According to DFT-PBEsol, InAl3N3As [R3m] (-0.75% biaxial strain in the (0001) plane) has a density of states within about 0.2 eV of the Fermi energy of 0.131 states/eV per atom, a ΔE vs. the undeformed cell of 0.917 meV atom⁻¹ and an average in-plane stress (σxx + σyy)/2 (tensile > 0) of -1.686 GPa.
According to TM, the zirconium nickel silicide ZrNi2Si2 [I4/mmm, No. 139] ((001)-plane biaxial strain: +2.4%) has a density of states within about 0.2 eV of the Fermi energy of 0.528 states/eV per atom, a ΔE vs. the undeformed cell of 10.74 meV atom⁻¹ and an average in-plane stress (σxx + σyy)/2 (tensile > 0) of 5.491 GPa.
According to SCAN, intermetallic CuAl3 [C2/m, No. 12] has a density of states within about 0.2 eV of the Fermi energy of 0.340 states/eV per atom and a mean carrier speed at the Fermi energy of 11.19 10⁵ m/s.
According to DFT-PBEsol, Sb1 Sc2 Te1 [P-6m2, No. 187] (keeping the Sc2SbSe lattice) has a density of states within about 0.2 eV of the Fermi energy of 0.512 states/eV per atom, a mean carrier speed at the Fermi energy of 4.431 10⁵ m/s, an isotropically averaged Drude plasma energy of 3.588 eV, an unscreened plasma energy in the basal plane of 3.545 eV, an intraband plasma frequency ωp (E ∥ c) of 3.673 eV and a product of resistivity and electron mean free path, averaged over directions of 18.94 10⁻¹⁶ Ω m².
At the PBEsol+SOC level, Sc2CrAuC [P4/mmm] (at 4 GPa) shows a density of states within about 0.2 eV of the Fermi energy of 0.680 states/eV per atom, a maximum local spin moment of 1.868 μ_B and a largest magnitude of the atomic orbital moment μL of 0.025 μ_B.
At the rVV10 level, NiCuAl2 [I-4m2] shows a density of states within about 0.2 eV of the Fermi energy of 0.331 states/eV per atom and a mean carrier speed at the Fermi energy of 6.914 10⁵ m/s.
According to DFT-HSE06, B3 In1 Sb4 [R3m, No. 160] (under 10 GPa pressure) has a density of states within about 0.2 eV of the Fermi energy of 0.220 states/eV per atom.
At the SCAN+rVV10 level, Zr2NiAl [Pmm2] shows a density of states within about 0.2 eV of the Fermi energy of 0.899 states/eV per atom and a mean carrier speed at the Fermi energy of 2.176 10⁵ m/s.
At the DFT-HSE06 level, intermetallic Zr2AgAuZn2 [P-6m2, No. 187] shows a density of states within about 0.2 eV of the Fermi energy of 0.545 states/eV per atom.
According to DFT-r2SCAN, CaYZn2Ga4 [Amm2] has a density of states within about 0.2 eV of the Fermi energy of 0.338 states/eV per atom.
At the SG4 level, intermetallic HfZnAl2 [P4/mmm, No. 123] shows a density of states within about 0.2 eV of the Fermi energy of 0.256 states/eV per atom, a mean carrier speed at the Fermi energy of 8.231 10⁵ m/s, an isotropically averaged Drude plasma energy of 5.801 eV, an unscreened plasma energy in the basal plane of 5.665 eV, an intraband plasma frequency ωp (E ∥ c) of 6.063 eV and a product of resistivity and electron mean free path, averaged over directions of 14.03 10⁻¹⁶ Ω m².
At the LDA (VWN) level, Fe6SnGe [P4/mmm] (on the lattice of Fe6AlGe) shows a density of states within about 0.2 eV of the Fermi energy of 0.931 states/eV per atom, a spin polarisation near the Fermi level of -72.89 % and a maximum local spin moment of 2.134 μ_B.
According to HISS+SOC, P1 Te1 Ti1 [Immm, No. 71] has a density of states within about 0.2 eV of the Fermi energy of 0.082 states/eV per atom.
At the DFT (LDA) level, SrYPtGa [Amm2] (on the lattice of CaYPtGa) (remark: doubtful: it relaxed to a cell whose proportions differ from the given one's by over 8%) shows a density of states within about 0.2 eV of the Fermi energy of 0.787 states/eV per atom and a mean carrier speed at the Fermi energy of 3.292 10⁵ m/s.
According to TM, alpha-Sn (+0.8% uniaxial strain parallel to [001]) has a density of states within about 0.2 eV of the Fermi energy of 0.039 states/eV per atom, a ΔE vs. the undeformed cell of 0.096 meV atom⁻¹ and an axial stress under uniaxial loading (tensile positive) of 0.195 GPa.
According to rMS-RPBEl, L12 Fe3Ga (+1.5% shear deformation between [001] and [110]) has a density of states within about 0.2 eV of the Fermi energy of 0.413 states/eV per atom, a mean carrier speed at the Fermi energy of 3.174 10⁵ m/s, a spin polarisation near the Fermi level of -57.40 %, a maximum local spin moment of 2.431 μ_B, a ΔE vs. the undeformed cell of 1.174 meV atom⁻¹ and a shear component of the stress tensor of 2.087 GPa. Experiment gives unstrained Fe3Ga (Fm-3m) an ordered moment of 1.5 μB (for Fe, 298 K, site A).
According to WC, the niobium carbide Nb2C [P-3m1, No. 164] has a density of states within about 0.2 eV of the Fermi energy of 0.471 states/eV per atom and a mean carrier speed at the Fermi energy of 2.922 10⁵ m/s.
At the DFT-PBEsol level, intermetallic Al2In [Pmmn, No. 59] (keeping the Mg2In lattice) shows a density of states within about 0.2 eV of the Fermi energy of 0.493 states/eV per atom, an isotropically averaged Drude plasma energy of 9.745 eV and a product of resistivity and electron mean free path, averaged over directions of 6.879 10⁻¹⁶ Ω m².
At the DFT (LDA) level, the vanadium germanide VGe [Cm, No. 8] (under 3 GPa pressure) shows a density of states within about 0.2 eV of the Fermi energy of 0.708 states/eV per atom.
At the DFT (LDA) level, the bismuth indium oxide Bi3InO [Pm-3m, No. 221] shows a density of states within about 0.2 eV of the Fermi energy of 0.684 states/eV per atom.
According to optPBE-vdW, Nb3 S5 Se1 [R3, No. 146] has a density of states within about 0.2 eV of the Fermi energy of 0.630 states/eV per atom.
At the DFT (LDA) level, PdTe [P42/mmc] shows a density of states within about 0.2 eV of the Fermi energy of 0.164 states/eV per atom and a mean carrier speed at the Fermi energy of 6.990 10⁵ m/s.
According to DFT-HSE06, the lanthanum iron aluminum carbide La2Fe2Al2C [C2/m, No. 12] ((001)-plane biaxial strain: +1.6%) has a density of states within about 0.2 eV of the Fermi energy of 0.353 states/eV per atom, a ΔE vs. the undeformed cell of 4.835 meV atom⁻¹ and an average in-plane stress (σxx + σyy)/2 (tensile > 0) of 2.419 GPa.
At the DFT-HSE06 level, PdCo3GeSi3 [R3] shows a density of states within about 0.2 eV of the Fermi energy of 0.300 states/eV per atom.
At the LDA (VWN) level, Ca1 Ge2 Zn2 [I4/mmm, No. 139] (keeping the CaCu2Zn2 lattice) shows a density of states within about 0.2 eV of the Fermi energy of 0.315 states/eV per atom.
At the DFT-HSE06 level, intermetallic Zr2AuGa [Cmmm, No. 65] shows a density of states within about 0.2 eV of the Fermi energy of 0.520 states/eV per atom, a mean carrier speed at the Fermi energy of 5.522 10⁵ m/s, a GH of 51.73 GPa, a polycrystalline Young's modulus (Hill) of 136.6 GPa, a ν (Hill average) of 0.320 and a longitudinal wave speed cL in a polycrystal of 4.486 km s⁻¹.
According to r2SCAN+D3(BJ)+SOC, intermetallic PdSn4 [Ccce, No. 68] (keeping the AuSn4 lattice) has a density of states within about 0.2 eV of the Fermi energy of 0.355 states/eV per atom.
At the SCAN level, PdSi [P4/nmm] shows a density of states within about 0.2 eV of the Fermi energy of 0.230 states/eV per atom and a mean carrier speed at the Fermi energy of 7.370 10⁵ m/s.
At the DFT-PBEsol level, BaAuSi [P-6m2] shows a density of states within about 0.2 eV of the Fermi energy of 0.768 states/eV per atom, a mean carrier speed at the Fermi energy of 3.977 10⁵ m/s, an isotropically averaged Drude plasma energy of 4.386 eV, an unscreened plasma energy in the basal plane of 5.257 eV, an intraband plasma frequency ωp (E ∥ c) of 1.562 eV and a product of resistivity and electron mean free path, averaged over directions of 16.07 10⁻¹⁶ Ω m².
According to DFT-PBEsol, the lithium gold silicide Li2AuSi [F-43m, No. 216] (keeping the Li2AuGe lattice) has a density of states within about 0.2 eV of the Fermi energy of 0.266 states/eV per atom, a mean carrier speed at the Fermi energy of 9.435 10⁵ m/s, an isotropically averaged Drude plasma energy of 6.720 eV and a product of resistivity and electron mean free path, averaged over directions of 10.76 10⁻¹⁶ Ω m².
According to OFR2, the zirconium hafnium tantalum nitride ZrHf2TaN4 [P2/m, No. 10] has a density of states within about 0.2 eV of the Fermi energy of 0.353 states/eV per atom.
According to AM05, intermetallic NbPt [P4/mmm, No. 123] has a density of states within about 0.2 eV of the Fermi energy of 0.592 states/eV per atom, a mean carrier speed at the Fermi energy of 6.196 10⁵ m/s, an isotropically averaged Drude plasma energy of 6.690 eV, an unscreened plasma energy in the basal plane of 6.866 eV, an intraband plasma frequency ωp (E ∥ c) of 6.323 eV and a product of resistivity and electron mean free path, averaged over directions of 8.065 10⁻¹⁶ Ω m².